First-principles data

r2SCAN predicts that TaNbW (Cmcm) has an average volume per atom of 17.2 A^3/atom.

r²SCAN+rVV10 predicts that SrCa₂InN (P4/mmm) has an average volume per atom of 25.5 A^3/atom.